compound & symmetry & case & method & remark & result \\
\hline
barium tin zirconium oxide BaSnZr$_2$O$_6$ & #25 & - & r2SCAN & doubtful: it includes the strain energy of another functional's geometry & energy of formation -3.14 eV/atom \\
magnesium zinc oxide Mg$_5$ZnO$_6$ & #12 & - & r2SCAN & - & computed band gap 4.14 eV \\
Hf$_4$SO$_7$ & #1 & -1% uniaxial strain parallel to [010] & LDA & doubtful & mean electron mass 1.02 m_e \\
Ge$_4$TeSe$_3$ & #160 & 8 GPa & PBEsol & - & lowest optical phonon at the zone centre (negative if imaginary) 21.30 cm⁻¹ \\